Simulation summary

r²SCAN on HSE06 geometries gives Ga-site In next to Ga-site Li in hexagonal GaN (charge 0, spin 1, about C1 symmetry, nucleus: Ga with 4 N at 1.92 to 1.94 Å, 1.94 Å from the atom with the most spin) an e²qQ/h for ⁶⁹Ga of 11.5 MHz and an atomic spin population (Voronoi partitioning) of -0.006 electrons. PBEsol on HSE06 geometries predicts that Ga-site Tc in beta-Ga2O3 (charge +3, spin 1/2, on the Ga site with 4 O at a mean 1.84 Å, about Cs symmetry, nucleus: Ga with 4 O at 1.81 to 1.97 Å, 3.16 Å from the atom with the most spin, mean of 2 alike) has an e²qQ/h for ⁶⁹Ga of 52.2 MHz and an atomic spin population (Voronoi partitioning) of 0.008 electrons.